formula, space group, system, functional, remark, result
SrMg2Ti2O7, Imm2, "neutral Sr self-interstitial (Sr(i)), 24 atoms per supercell", DD-r2SCANH, "doubtful: the moment doesn't fit the electron count, so bands are partly filled on this k-mesh", calculated largest gap near EF 3.356 eV; calculated energy of the lowest unoccupied state relative to the highest occupied state 0.000 eV; total magnetization of the cell 1 μ_B; maximum spin magnetic moment on a single atom 0.404 μ_B
Mn3Fe4(11-20) surface, R3m, film thickness 6.1 Å, r²SCAN, not the ground state, E_surf 1.89 J/m^2
La8RuIrPt2, P2/m, "neutral Ru-on-Pt antisite (RuPt), 24 atoms per supercell", HSE, -, mean density of states in a window of roughly ±0.4 eV centred on EF 0.731 states/eV per atom
MgCuP(10-10) surface, P63mc, film thickness 6.8 Å, sX-LDA, -, E_vac − E_CBM 4.22 eV
Na2SiTeO6, R3, "Se on the Te site (SeTe), 1 out of 4", r²SCAN, doubtful: two programs disagree under PBEsol, energy of substitution 2.19 eV
SrRuP, P4/nmm, -, GGA-PBEsol, -, bulk modulus B 44 GPa
Ag5Cu2Al7, P-6m2, -, PET-OMAD-S (machine-learned potential), -, bulk modulus B 112 GPa
Sn5Ge7, P3, -, r2SCAN+rVV10, -, mean density of states in a window of roughly ±0.4 eV centred on EF 0.082 states/eV per atom
GeP, R-3m, "sheet, 1 layer", LDA, -, ionization energy 5.69 eV
Sc4ZrN4, I4/m, "neutral Zr vacancy, 36-atom cell, from the pure elements", HSE, doubtful: it includes the strain energy of another functional's geometry, E_f 3.05 eV
CaMnF6, C2/m, "(100) surface, 11.7 Å film", HSEsol, -, calculated band gap Eg 4.96 eV
Pt5Cu3, P1, "Zn substituting for Pt (site 4 of 5), 1 in 15", HSE, doubtful: it includes the strain energy of another functional's geometry, energy of substitution -1.03 eV
IrNi5(010) surface, Cm, film thickness 6.4 Å, HSE, doubtful, vacuum work function 4.26 eV
TiVSn2S8, C2/m, "neutral Sn interstitial, 24-atom cell", PBEsol+DMFT, -, maximum PM-phase persistent d-shell moment 1.897 μ_B; largest instantaneous d-shell moment m_inst 2.360 μ_B
Cs2SnCl6(10-10) surface, P-3m1, film thickness 6.2 Å, HSE, -, ionization energy 7.16 eV
Zr3MoSi2, Pmc21, "Mn substituting for Mo, 1 in 4", LDA, -, mean density of states in a window of roughly ±0.4 eV centred on EF 0.754 states/eV per atom; near-EF spin polarization -0.75 %; total magnetization of the cell 1.313 μ_B; maximum spin magnetic moment on a single atom 2.231 μ_B